Computed values

HfO2 (Pca21), Si on Hf's site next to Ta on Hf's site, charge -2, spin 1/2, about C1 symmetry, nucleus: O with 2 Hf at 2.01 to 2.21 Å and 1 Ta at 2.09 Å, 2.09 Å from the atom with the most spin by DD-PBE0 on HSE06 geometries (remark: the electron may be partly the host's own) => a_iso(¹⁷O) 3.10 MHz, A_dip(¹⁷O) (A∥ = A_iso + 2A_dip) -3.09 MHz, net unpaired spin inside the atomic Voronoi polyhedron 0.032 electrons